V3Ge [Pm-3n], on the lattice of V3Sn by DFT (PBE) → mean nearest-neighbor separation 2.556 Å, mean Ge-site bond distance (CN = 12) 2.776 Å
NbV3O8 [Cmmm] by DFT-LDA (remark: doubtful: it includes the strain energy of another functional's geometry) → formation energy per atom -2.78 eV/atom
zinc selenide (ZnSe) by GW (G0W0@PBE) → calculated E_gap 2.09 eV; vs lab value: band gap = 2.7 eV (bulk)
In6TeSSe4, 2D sheet, +3.2% uniaxial strain in its plane, at right angles to a shortest lattice vector by r2SCAN meta-GGA → calculated min. direct gap 1.697 eV
Ca2Fe2Ge [C2] by DFT (PBE) → net magnetization 0.00 μ_B/atom
ordered W0.5Mo0.5Al5 [P312], +4.5% shear strain between [11-20] and [1-100] by DFT (PBE) → density of states within about 0.4 eV of the Fermi energy 0.200 states/eV per atom, tangential stress 3.834 GPa
Hf2ZrNbO8 [Amm2] by DFT-LDA (remark: doubtful) → density of states within about 0.4 eV of the Fermi energy 0.314 states/eV per atom
Sn5Bi3 [R3m] by PBE+D3 (remark: doubtful: it includes the strain energy of another functional's geometry) → formation energy per atom 0.05 eV/atom
silica (SiO2) [Imma], -0.8% biaxial strain in the (100) plane by r2SCAN meta-GGA (remark: doubtful) → orientationally averaged effective hole mass (harmonic average) 1.868 m_e
MgCdPI [P3m1], +1% biaxial strain in the (0001) plane, other dimensions held by HSE06 hybrid DFT → calculated E_gap 1.16 eV
MnFeSSe, 2D sheet, +2.4% uniaxial strain in its plane, at right angles to a shortest lattice vector by DFT (PBEsol) (remark: doubtful) → lateral strain ε_lat (in-plane) -0.581 %
PtLiSi [F-43m], +2% biaxial strain in the (001) plane by DFT (PBEsol) → density of states within about 0.2 eV of the Fermi energy 0.439 states/eV per atom, mean Fermi velocity ⟨v_F⟩ 8.232 10⁵ m/s, strain energy 3.728 meV/atom, ⟨σ_∥⟩ (tension positive) 2.210 GPa
fcc Ir [Fm-3m] by DFT (PBE) → B_0 351 GPa; vs lab value: bulk modulus = 370.37 GPa (cubic, 298 K)
GaN [P-6m2] by GW (G0W0@LDA) → calculated E_gap 2.24 eV; vs lab value: GaN (wurtzite, P63mc): band gap = 3.42 eV (300 K)
WTiO4 [Cmmm], -0.5% uniaxial strain along [001] by DFT (PBEsol) → calculated E_gap 0.00 eV
phenacite-type germanium nitride, +1.6% uniaxial strain along [0001] by HSE06@PBE → calculated E_gap 3.13 eV
Pt3Hg [Pm-3m], +1.6% biaxial strain in the (111) plane by DFT-LDA (remark: without LO-TO splitting) → maximum zone-center phonon frequency (no LO-TO splitting) 185 1/cm
silver metaphosphate (AgPO3) [Fd-3m] by r2SCAN+D3(BJ) → calculated E_gap 1.42 eV
AlBBi2 [R3m], at 3 GPa by DFT (PBE) → density of states within about 0.2 eV of the Fermi energy 0.142 states/eV per atom
GeTiO4 [Cmmm] by rSCAN (remark: doubtful: it includes the strain energy of another functional's geometry) → formation energy per atom -2.62 eV/atom
Pt3Se4S2 [R3], +1% biaxial strain in the (0001) plane by rev-vdW-DF2 (remark: doubtful) → density of states within about 0.2 eV of the Fermi energy 0.168 states/eV per atom
Sr2HfZrO6 [C2/m] by HSE06@PBE → calculated min. direct gap 5.786 eV
rock-salt zirconium carbide [Fm-3m] by AM05 → B_0 237 GPa; vs lab value: bulk modulus = 223 GPa (rock salt, single crystal, from measured single-crystal elastic constants)
antiperovskite Fe3AlC by DFT (PBEsol) → elastic stiffness coefficient c44 71.81 GPa, largest on-site spin moment 1.026 μB, speed of sound (shear waves, polycrystal) 4.049 km/s, Θ_D (elastic) 615.3 K